[r²SCAN+rVV10] Pd2 cluster on Rh(111), lowest-energy structure found, unreacted with the surface (remark: this method missed its lab check; the slab's magnetism may be an artefact; this method wrongly makes the bulk metal magnetic): excess energy per atom relative to the bulk metal = 0.58 eV
[detailed balance with unit sticking on rev-vdW-DF2] Al(N(CH3)2)2(Me-amd) adsorbed on Al-terminated RuAl(100), Me-amd: N,N'-dimethylacetamidinate (remark: this method missed its lab check on binding energies): log10 k_des(300 °C) in s⁻¹ = -0.9, log10 k_des(400 °C) in s⁻¹ = 2.7
[r²SCAN+rVV10] freestanding polar orthorhombic (Pmn2_1) HfO2 (011) slab with 5 cation layers, Miller indices referred to the 3.4 × 5.1 × 3.8 Å cell, 1 HF per face per 43 Å² surface cell, face labels follow the polarization of the film as cut (remark: not checked against measurements; the film left that phase as it relaxed, and what it became depends on the search): average bond length of F with 1 cation neighbor at the face on the positive end of the polarization = 1.97 Å, mean Bader charge, F with CN = 1 (cations), positive-polarization face = -0.74 e, average bond length d_avg of O coordinated to 3 metal atoms at the surface with positive polarization charge = 2.12 Å, average Bader charge of 3-fold coordinated O on the positive polar surface = -1.32 e, average bond length d_avg of O coordinated to 4 metal atoms at the surface with positive polarization charge = 2.18 Å, average Bader charge of 4-fold coordinated O on the positive polar surface = -1.35 e
[transition-state theory on HSE06//r²SCAN+rVV10 with r²SCAN+rVV10's prefactor] a single Ru adatom on monolayer MoTe2 (remark: the same calculation in r2SCAN+rVV10 missed its lab check on barriers; the adatom is metastable, as it's lower once it enters or rearranges the surface; the program warned about an electronic state): hopping rate per path in the easiest direction at 25 °C = 0.22 s⁻¹, hopping rate per path in the easiest direction at 100 °C = 110 s⁻¹, hopping rate per path in the easiest direction at 250 °C = 140000 s⁻¹, hopping rate per path in the easiest direction at 400 °C = 7e+06 s⁻¹
[optB88-vdW//rev-vdW-DF2] reaction Si3H8* → SiH3SiH2SiH2* + H* on Si-terminated NbSi2(10-12) precovered with 3.9 N(CH3)2 per nm², 1.53 nm² surface supercell (remark: the same calculation in rev-vdW-DF2 missed its lab check on clean surfaces' barriers; an adsorbed state may be short-lived; it may split as it lands; the surface itself rearranges; the layer rearranges into a higher form than its reference, and a lower one may exist): activation barrier relative to the adsorbed reactant = 0.46 eV
[LAK on r²SCAN geometries] a-In-Ga-O (cation ratio In:Ga = 1:2), Ga atom (neighbours O at 1.81, 1.83, 1.83 and 1.85 Å; nearest metal Ga at 2.99 Å; 2.44 Å from the defect) at interstitial H (charge +1; as a hydroxyl; nearest metals Ga at 2.4 Å, In at 2.6 Å, In at 2.7 Å, In at 3.0 Å and Ga at 3.1 Å) (remark: such values missed their lab check; a learned potential made the glass): ⁷¹Ga quadrupole coupling constant (C_Q) = -14.8 MHz, quadrupolar asymmetry parameter ηQ = 0.53
[HSE06 + one-dimensional multiphonon theory] 4H-silicon carbide, vacancy on the C sublattice next to a F atom occupying a C lattice site, hk configuration on the C sublattice, M = 1 μB (q = +2) and 0 μB (q = +1), metastable geometry in the +2 charge state (remark: it has rearranged away from the named sites; from an extrapolated curve; such values missed their lab check badly, and real capture can be far faster): σp (direct multiphonon, 300 K, q = +1) = 4.2e-17 cm², σp (direct multiphonon, 150 K, q = +1) = 7.6e-18 cm², σp (direct multiphonon, 450 K, q = +1) = 8.4e-17 cm², hole capture coefficient Cp at 300 K by direct multiphonon capture, initial charge state +1 = 3.8e-10 cm³/s, apparent activation energy Eσ for hole capture at charge +1, from the cross-section near 300 K = 0.05 eV
[PBEsol on r²SCAN geometries] Zr on Ta's site in amorphous Ta50Si20N30, mean over sites (remark: not checked against measurements; a learned potential made the glass; some hops end in hardly any well; sites were chosen for an easy hop of the host's atom): barrier to jump into a neighbouring Ta vacancy = 1.28 eV
[ωB97M-V/C-PCM//B3LYP-D4] NH4⁺-assisted cleavage by F⁻ of the Si–N bond in a Si(CH3)(NH2)2-NHSiH3 cluster representing SiCN in water, with 3 extra water molecules treated explicitly, 1 mol L⁻¹ preassembled etchant, via an associative pathway (remark: this method missed its lab check): ΔG‡ of TS4 (Si–N bond scission) measured from the separated reactants at 25 °C = 35.0 kJ mol⁻¹, relative Gibbs energy of the post-reaction complex (25 °C, separated reactants as zero) = -29.4 kJ mol⁻¹
[optB88-vdW//rev-vdW-DF2] reaction ScCp2Cl* → ScCp2* + Cl* on Al/Sc-terminated Al3Sc(111) precovered with 10.3 H per nm², 2.03 nm² surface supercell (remark: the same calculation in rev-vdW-DF2 missed its lab check on clean surfaces' barriers): activation barrier relative to the adsorbed reactant = 0.57 eV, transition-state destabilization relative to the clean surface, both energies referenced to the gas (positive = less stable) = 0.43 eV
[r²SCAN + transition-state theory with a kT/h prefactor] an In dangling bond (backed by two P and one O) near the interface of Al2O3 on In-terminated InP(001), 0.4 Å into the InP from interface 2, the lower cation-terminated (001) face of InP against Al2O3, total charge 0, reaction: In• + HCl → In-Cl + H (remark: one path at one site in one model; the released atom ends up bonded, not free; may include a change elsewhere in the stack; not checked against measurements): base-10 logarithm of the reverse rate constant (s⁻¹) including zero-point energy at 125 °C = -5.7, base-10 logarithm of the reverse rate constant (s⁻¹) including zero-point energy at 400 °C = 2.1
[r²SCAN+rVV10//rev-vdW-DF2] WO2Cl* → WO2* + Cl* on O-precovered, Si-terminated tetragonal WSi2(112) (12.9 O/nm²), 1.24 nm² surface supercell (remark: this method puts whole depositions too far uphill; the surface itself rearranges; the layer rearranges into a higher form than its reference, and a lower one may exist; may include a further rebuilding of the surface): reaction energy at infinite separation of the adsorbed species = -0.01 eV
[rev-vdW-DF2] CC(O)CCHO adsorbed on the Ir(100) surface: nearest-neighbour C_ads–Ir_surf distance = 1.93 Å, nearest-neighbour O_ads–Ir_surf distance = 2.12 Å, length of the longest C-C bond within the adsorbed species = 1.52 Å, longest carbon-oxygen bond length in the adsorbate = 1.36 Å, carbon–hydrogen bond length in the adsorbate = 1.10 Å
[HSE06 on r²SCAN geometries] amorphous In-Ga oxide (In:Ga = 1:5), H atom (neighbours Ga at 1.57 Å (which has 4 O), In at 2.08 Å (5 O); nearest O at 2.54 and 2.56 Å) at interstitial H (charge -1; as H on metal; nearest metals Ga at 1.6 Å, In at 2.1 Å, Ga at 3.0 Å, Ga at 3.0 Å and Ga at 3.3 Å) (remark: such values missed their lab check, which had only other elements; a learned potential made the glass; usually not the lowest form at this charge): ²H quadrupole coupling constant C_Q = 0.074 MHz, quadrupolar asymmetry parameter ηQ = 0.41
[B3LYP-D4/C-PCM] third intermediate of the aqueous H3PO4 etch of Si₃N₄ in which water cleaves the Si-N bond of the cluster SiF3-NHSi(OH)3, 3 further explicit waters, etchant at 1 mol/L, associative path; at this point: adduct: d(Si–N) for the bond to the leaving group = 1.939 Å
[r²SCAN+rVV10] H-covered Ge(110) with one adatom bound to each topmost Ge, etch step (*Ge)(*GeH)2GeF + HF(g) + H2O(g) → (*GeH)2GeF2 + *GeH + H2O(g) (HF breaking the Ge-Ge back bond, with H2O as the proton's relay), 1.36 nm² supercell (remark: its k-points omit Γ, so the gap may be too wide): E_HOMO − E_vac of the slab before reaction = -5.18 eV, LUMO level of the slab before the etch step (E_vac = 0) = -3.05 eV, highest occupied eigenvalue of the reacted slab, referenced to the vacuum level, with no gas-phase products present = -5.57 eV, E_LUMO − E_vac of the slab (after the step, any gaseous product desorbed) = -3.42 eV